Computed values

Ga₅Ca₃Sr₂Si₅ (P-6m2)
functional: DFT-r2SCAN
number of 4s electrons per gallium atom in filled states: 1.1
barycentre of the filled part of the Ga 4s band referenced to the Fermi energy: -7.68 eV
number of 4p electrons per gallium atom in filled states: 2.6
barycentre of the filled part of the Ga 4p band referenced to the Fermi energy: -3.51 eV
number of 3p electrons per silicon atom in filled states: 3.3
barycentre of the filled part of the Si 3p band referenced to the Fermi energy: -3.22 eV